Computed values

r2SCAN with half a core hole gives an O atom (neighbours Ga at 1.88 Å (which has 4 O), Ga at 1.91 Å (4 O), Ga at 1.96 Å (5 O)) in a-InGaZnO (In:Ga:Zn = 1:3:2) (no defects, quench #4, broadening = 1 eV, energy calibrated to expt. ZnO peak) (remark: such values missed their lab check; a learned potential made the glass) an onset of the O K-edge absorption (where the cross-section reaches 0.25 Mb) of 532.78 eV, a centroid of the O K-edge absorption (over 528 to 548 eV) of 539.31 eV, a peak energy of the O K-edge absorption (1st of 2 peaks) of 538.8 eV and a peak energy of the O K-edge absorption (2nd of 2 peaks) of 544.1 eV.
transition-state theory on r2SCAN+rVV10 predicts that the reaction N-H* + MoCl5 → N-MoCl4* + HCl at a full inhibitor layer of 2,2,6,6-tetramethyl-3,5-heptanedione (enol) (bound by Hthd + NH2* → C11H19O2* + NH3; 1.7 per nm²) on a-Si3N4 surface bearing 4.3 NH2 groups and 4.3 NH groups per nm² (10 Pa gas pressure, 1.16 nm² cell) (remark: not checked against measurements; a higher saddle may lie on the way; from a constrained structure, not a true saddle; its edge-sharing tetrahedra may be unusually reactive; its electronic state is in doubt; one patch of a glass that a learned potential made; the by-product is still bonded; the slab has a lower form; with estimated vibrations) has a log10 of the net rate per site in s⁻¹, ignoring competing reactions (250 °C) of -11.7, a log10 of the net rate per site in s⁻¹, ignoring competing reactions (400 °C) of -9.5 and a log10 of the net rate per site in s⁻¹, ignoring competing reactions (550 °C) of -8.2.
r2SCAN predicts that an O atom (bonded to 3 Ga; 2.83 Å from the defect) at an O vacancy (charge 0; the missing O was bonded to 3 Ga; nearest metals Ga at 1.6 Å, Ga at 1.6 Å, Ga at 2.3 Å, Ga at 3.3 Å and Ga at 3.7 Å) in gallium zinc oxide (amorphous, 5 Ga per 1 Zn) (remark: not checked against measurements; a learned potential made the glass; with the core hole its sign may differ) has an initial-state O 1s binding-energy shift (relative to its element's mean in the defect-free film) of 0.73 eV and an initial-state O 1s binding-energy shift (relative to the same atom without the defect) of 0.21 eV.
HSE06 predicts that an indium dopant on a zirconium site in monoclinic ZrO2 (total magnetic moment 2 μB for q = +1 and 1 μB for q = 0) (remark: the same atoms are lower as another defect; the host also self-traps holes; from an extrapolated curve; such barriers missed their lab check, and real ones can be far lower) has a classical capture barrier from the configuration-coordinate curves (hole capture at charge 0) of 0.10 eV and a Marcus capture barrier (hole capture at charge 0) of 0.10 eV.